DFT results

At the MS0 level, Sc2AlN3 (P21/m) shows a reciprocal of the direction-averaged inverse hole effective mass of 0.444 mₑ.

At the PBEsol level, CoNi3Cu2 (Pmn21) shows a net magnetic moment μ of 0.51 μ_B/atom.

According to HSE06, magnesium ditelluride (Pnnm) has a cell parameter a of 5.783 Å, a lattice parameter b of 7.072 Å, a c-axis lattice parameter of 4.438 Å, a D_calc of 5.114 g cm⁻³, a mean NN distance of 2.808 Å and a minimum interatomic distance of 2.746 Å.

According to PBEsol, TiNbAl2 (P4/mmm) has a density of electronic states g(E) within roughly 0.4 eV on either side of the Fermi level of 0.622 states/eV per atom.